First-principles data

compound; symmetry; system; theory; lattice strain perpendicular to the (001) planes [%]
LaRu₂SiAs; I4mm, No. 107; biaxial ε∥ = -1%, (001) plane; r²SCAN; 1.010
LiBiOSe; P4/nmm, No. 129; biaxial ε∥ = -0.75%, (001) plane; r²SCAN; 0.646